DFT results

At the r2SCAN+rVV10 level, a-Zn–Ge–W–O (20.3 at.% Zn, 9.8 at.% Ge, 7.5 at.% W and 62.4 at.% O) (remark: a learned potential made the glass) shows a mass density (ρ) of 5.53 g/cm3.
According to r2SCAN+rVV10, a-Hf–Si–Zr–O (19.7 at.% Hf, 10 at.% Si, 3.7 at.% Zr and 66.7 at.% O) (remark: a learned potential made the glass) has a mass density (ρ) of 6.79 g/cm3.